DFT results

GeAl2Te4 (space group R-3m) / r2SCAN+D3(BJ) / formation energy: -0.08 eV/atom
monoclinic ZnHg4CdS6 (space group Cm) / PET-OMat-S (machine-learned potential) / formation energy: -0.32 eV/atom
cubic Co2Nb4B (space group Fd-3m) / GGA-PBE / formation energy: -0.18 eV/atom
rhombohedral BiCuNF (space group R3m) / LDA / formation energy: -0.22 eV/atom
Eu2TiNi3 (space group P-3) / PBE+U / formation energy: -0.05 eV/atom
rhombohedral SbInSe2Te (space group R3m) / SevenNet-l3i5+D3(BJ) (machine-learned potential) / formation energy: -0.31 eV/atom
tetragonal LiInO (space group P4/mmm) / GGA-PBE / formation energy: -1.12 eV/atom
rhombohedral NbSi6C7 (space group R3m) / GGA-PBEsol (remark: doubtful: it includes the strain energy of another functional's geometry) / formation energy: -0.13 eV/atom
Ta2O5 (space group Pbam) / PW91 (remark: doubtful: it includes the strain energy of another functional's geometry) / formation energy: -2.81 eV/atom [expt.: Ta2O5 (phase not stated): formation enthalpy -486 kcal/mol (298 K)]
monoclinic Al2Ga2N3Sb (space group Pm) / SCAN (remark: doubtful: it includes the strain energy of another functional's geometry) / formation energy: -0.53 eV/atom
monoclinic Ta2YLaO8 (space group C2) / SevenNet-l3i5 (machine-learned potential) / formation energy: -3.24 eV/atom
orthorhombic calcium digermanide (space group Cmmm) / LDA / formation energy: -0.42 eV/atom